compound & space group & functional & remark & E$_{mix}$ (ref. HfRhGe and HfRhSi, both P$\bar{6}$2m) [meV per atom] \\
\hline
Rh$_{3}$Hf$_{3}$SiGe$_{2}$ & P$\bar{6}$, no. 174 & vdW-DF-cx & doubtful: it includes the strain energy of another functional's geometry & -0.856 \\
Rh$_{3}$Hf$_{3}$Si$_{2}$Ge & P$\bar{6}$, no. 174 & DFT (PBE) & doubtful: the cell and its end members may not have kept one structure & -8.895 \\